Compound; Symmetry; System; Theory; Result
Al3Cu2; C2/m; -; r2SCAN meta-GGA; density of states within about 0.2 eV of the Fermi level 0.294 states/eV per atom
lithium nitrate; R-3c; neutral vacant Li site, supercell of 40 atoms; PBEsol+D3; "net spin moment of the cell 1 μB; largest spin moment on one atom 0.057 μB"
CuNaCl2(11-20) surface; P3m1; 8.1 Å thick; r2SCAN+D3(BJ); surface energy 0.2 J/m²
In2SeS; P-3m1; sheet, 4 layers; PBE+D3(BJ); "mean distance to the nearest neighbour 2.598 Å; height between the outermost atoms 29.85 Å; mean spacing of the layers 8.162 Å"